Computed values

## orthorhombic CaMg2CdTe3Se (#71)
GGA-PBEsol results
crystallographic density D_x: 5.210 g/cm³
mean nearest-neighbor separation: 2.844 Å
cell parameter a: 5.885 Å
lattice parameter b: 6.035 Å
lattice constant c: 11.89 Å
average distance from Se to its 6 nearest neighbors: 2.903 Å

## tetragonal Nb2Ir6AlSi3 (#107)
MACE-MPA-0 (machine-learned potential) results
formation enthalpy: -0.64 eV/atom

## cubic YbAl2 (ytterbium dialuminide) (#227), neutral O(i) defect, 24 atoms per supercell
GGA-PBEsol results
remark: doubtful: the average over energy may be far from the value at the Fermi level itself, and can even change the other way
electronic density of states near the Fermi level (within about 0.4 eV): 2.987 states/eV per atom

## tetragonal Y2Co4Si3P (#99), neutral H(i) defect, 40 atoms per supercell
r2SCAN meta-GGA results
remark: doubtful: the average over energy may be far from the value at the Fermi level itself, and can even change the other way
spin polarization near the Fermi level: 12.09 %

## orthorhombic ZnAlNO (#26), As(O) defect, 1-in-8 replacement
AM05 results
remark: doubtful: it includes the strain energy of another functional's geometry
ΔE_sub: 7.13 eV

## hexagonal Hf2InN (#194), neutral C(i) defect, 32-atom host supercell, chemical potentials taken from the elemental phases
PET-OMAD-S (machine-learned potential) results
energy of formation: 1.49 eV

## IrNiCuAg4 (Cm)
GGA-PBEsol results
electronic density of states near the Fermi level (within about 0.4 eV): 0.779 states/eV per atom
mixing enthalpy with respect to Cm IrNiCu5 and Cm IrNiAg5: 42.61 meV per atom

## orthorhombic ScPtGaAl (#36), Cd(Al) defect, 1-in-8 replacement
TM results
remark: doubtful: it includes the strain energy of another functional's geometry
ΔE_sub: 1.19 eV

## trigonal VCo2NiSi5(11-20) (#156), 5.6 Å thick film
BEEF-vdW results
remark: doubtful: the cells may differ in a second way, such as a distortion that only some of them made, so their differences needn't come from the stated change
electron work function: 4.96 eV

## Ba2IrO6 (Fm-3m), (111) surface, 14.0 Å film
MACE-MPA-0 (machine-learned potential) results
specific surface energy: 0.25 J m-2

## Cd2Hg2ZnS5 (Cm), (010) surface, 8.1 Å film
HSE06 hybrid DFT results
calculated minimum direct band gap: 2.233 eV

## orthorhombic TeO2 (tellurium dioxide) (#46), (010) face, 13.1 Å thick film
HSE06 hybrid DFT results
conduction band minimum below the vacuum level: 3.82 eV